Calculated properties

r²SCAN gives vacancy-ordered double perovskite cesium palladium(IV) bromide (temperature: 300, carriers: electrons, doping: 19) a mobility of electrons at 300 K by AMSET along the second-best axis of 11 cm²/(V s), a share of polar phonons in the pure crystal's scattering of electrons at 300 K of 99 %, a rate at which polar phonons scatter electrons in the pure crystal at 300 K of 235.2 per ps, a mobility with 10¹⁹ electrons per cm³ at 300 K by AMSET of 32 cm²/(V s), a conductivity with 10¹⁹ electrons per cm³ at 300 K by AMSET of 52 S/cm and a peak figure of merit with electrons at 300 K for an assumed lattice of 0.30.